{"compound": "Ag3Hg2In3Te8", "space_group": "#81", "system": "electron transport", "method": "HSE06+SOC", "S at carrier concentration 1e+18 cm⁻³ and T = 600 K [uV/K]": -234, "S at carrier concentration 1e+19 cm⁻³ and T = 600 K [uV/K]": -95}
{"compound": "alpha-gallium germanium telluride", "system": "electron transport", "method": "r2SCAN+SOC", "remark": "The undoped crystal's own electrons and holes change the coefficient by 10 μV/K or more up to 10¹⁸ per cm³ at 600 K and up to 10¹⁹ at 900 K, and the second set's often at heavier doping and lower temperature too. Those values hang on the gap, and on giving electrons and holes the same relaxation time. r2SCAN usually makes a gap too narrow. HSE06 gives these bands a gap of 0.80 eV", "S at carrier concentration 1e+18 cm⁻³ and T = 600 K [uV/K]": -509, "S at carrier concentration 1e+19 cm⁻³ and T = 600 K [uV/K]": -373, "S at carrier concentration 1e+20 cm⁻³ and T = 600 K [uV/K]": -185, "S at carrier concentration 1e+21 cm⁻³ and T = 600 K [uV/K]": -44}
{"compound": "Mg5ZnO6", "space_group": "#12", "system": "electron transport", "method": "r2SCAN+SOC", "S at carrier concentration 1e+18 cm⁻³ and T = 600 K [uV/K]": -450, "S at carrier concentration 1e+19 cm⁻³ and T = 600 K [uV/K]": -257, "S at carrier concentration 1e+20 cm⁻³ and T = 600 K [uV/K]": -95}
{"compound": "RuAl2", "space_group": "#139", "system": "hole carriers", "method": "HSE06+SOC", "S at carrier concentration 1e+18 cm⁻³ and T = 600 K [uV/K]": 347, "S at carrier concentration 1e+19 cm⁻³ and T = 600 K [uV/K]": 319, "S at carrier concentration 1e+20 cm⁻³ and T = 600 K [uV/K]": 154, "S at carrier concentration 1e+21 cm⁻³ and T = 600 K [uV/K]": 74}
{"compound": "YbZn2As2", "space_group": "P-3m1", "system": "holes", "method": "r2SCAN+SOC", "remark": "The undoped crystal's own electrons and holes change the coefficient by 10 μV/K or more up to 10²¹ per cm³ at 300 K, up to 10²¹ at 600 K and up to 10²¹ at 900 K, and the second set's often at heavier doping and lower temperature too. Those values, of which some even have their sign reversed, hang on the overlap, and on giving electrons and holes the same relaxation time. r2SCAN can close a real gap. HSE06 gives these bands a gap of 0.55 eV; The holes are so heavy that they may hop rather than move in bands, which the calculation assumes", "S at carrier concentration 1e+18 cm⁻³ and T = 600 K [uV/K]": -73, "S at carrier concentration 1e+19 cm⁻³ and T = 600 K [uV/K]": -73, "S at carrier concentration 1e+20 cm⁻³ and T = 600 K [uV/K]": -74, "S at carrier concentration 1e+21 cm⁻³ and T = 600 K [uV/K]": -81}
{"compound": "La2AuAs2O", "space_group": "#12", "system": "electron transport", "method": "r2SCAN+SOC", "remark": "The undoped crystal's own electrons and holes change the coefficient by 10 μV/K or more up to 10¹⁹ per cm³ at 300 K, up to 10²⁰ at 600 K and up to 10²⁰ at 900 K, and the second set's often at heavier doping and lower temperature too. Those values hang on the gap, and on giving electrons and holes the same relaxation time. r2SCAN usually makes a gap too narrow. HSE06 gives these bands a gap of 0.27 eV", "S at carrier concentration 1e+18 cm⁻³ and T = 600 K [uV/K]": -32, "S at carrier concentration 1e+19 cm⁻³ and T = 600 K [uV/K]": -91, "S at carrier concentration 1e+20 cm⁻³ and T = 600 K [uV/K]": -192, "S at carrier concentration 1e+21 cm⁻³ and T = 600 K [uV/K]": -68}
{"compound": "CaNb2O6 (calcium metaniobate)", "space_group": "#55", "system": "hole carriers", "method": "HSE06+SOC", "S at carrier concentration 1e+18 cm⁻³ and T = 600 K [uV/K]": 739, "S at carrier concentration 1e+19 cm⁻³ and T = 600 K [uV/K]": 541, "S at carrier concentration 1e+20 cm⁻³ and T = 600 K [uV/K]": 344, "S at carrier concentration 1e+21 cm⁻³ and T = 600 K [uV/K]": 157}
{"compound": "Ba4Bi2O9", "space_group": "#2", "system": "hole carriers", "method": "r2SCAN+SOC", "remark": "The undoped crystal's own electrons and holes change the coefficient by 10 μV/K or more up to 10¹⁸ per cm³ at 900 K, and the second set's often at heavier doping and lower temperature too. Those values hang on the gap, and on giving electrons and holes the same relaxation time. r2SCAN usually makes a gap too narrow. HSE06 gives these bands a gap of 2.25 eV; The holes are so heavy that they may hop rather than move in bands, which the calculation assumes", "S at carrier concentration 1e+18 cm⁻³ and T = 600 K [uV/K]": 754, "S at carrier concentration 1e+19 cm⁻³ and T = 600 K [uV/K]": 556, "S at carrier concentration 1e+20 cm⁻³ and T = 600 K [uV/K]": 358, "S at carrier concentration 1e+21 cm⁻³ and T = 600 K [uV/K]": 161}
{"compound": "Ag2ZnSiTe4", "space_group": "I-42m", "system": "electrons", "method": "HSE06+SOC", "S at carrier concentration 1e+18 cm⁻³ and T = 600 K [uV/K]": -415, "S at carrier concentration 1e+19 cm⁻³ and T = 600 K [uV/K]": -245, "S at carrier concentration 1e+20 cm⁻³ and T = 600 K [uV/K]": -121}
{"compound": "BaTa2O6 (barium metatantalate)", "space_group": "#51", "system": "hole carriers", "method": "HSE06+SOC", "S at carrier concentration 1e+18 cm⁻³ and T = 600 K [uV/K]": 798, "S at carrier concentration 1e+19 cm⁻³ and T = 600 K [uV/K]": 600, "S at carrier concentration 1e+20 cm⁻³ and T = 600 K [uV/K]": 401, "S at carrier concentration 1e+21 cm⁻³ and T = 600 K [uV/K]": 201}
{"compound": "CsBe2(BO3)F2 (CBBF)", "space_group": "#155", "system": "electron transport", "method": "r2SCAN+SOC", "S at carrier concentration 1e+18 cm⁻³ and T = 600 K [uV/K]": -498, "S at carrier concentration 1e+19 cm⁻³ and T = 600 K [uV/K]": -302, "S at carrier concentration 1e+20 cm⁻³ and T = 600 K [uV/K]": -127}
{"compound": "Hg2CdSe3", "space_group": "Cc", "system": "electrons", "method": "r2SCAN+SOC", "remark": "The undoped crystal's own electrons and holes change the coefficient by 10 μV/K or more up to 10¹⁸ per cm³ at 300 K, up to 10¹⁸ at 600 K and up to 10¹⁹ at 900 K, and the second set's often at heavier doping and lower temperature too. Those values hang on the gap, and on giving electrons and holes the same relaxation time. r2SCAN can close a real gap", "S at carrier concentration 1e+18 cm⁻³ and T = 600 K [uV/K]": -70, "S at carrier concentration 1e+19 cm⁻³ and T = 600 K [uV/K]": -79}